Calculated properties

formula  symmetry  method  result
VNbO5  P4/nmm  r²SCAN  density 3.98 g/cm3; atomization energy per atom 6.30 eV atom⁻¹
BiAu2YLa4  C2/m  r2SCAN+rVV10  shear modulus μ 18 GPa; modulus of elasticity in tension 48 GPa
Ti2SrN3  Immm  GGA-PBEsol  K0 179 GPa
inverse spinel nickel aluminate  Imma  r2SCAN+U  maximum local magnetic moment 1.68 μ_B; magnetisation μ0M 0.00 T; magnetic energy difference ΔE = E_other − EFM (lowest-energy other order) -7 meV per magnetic atom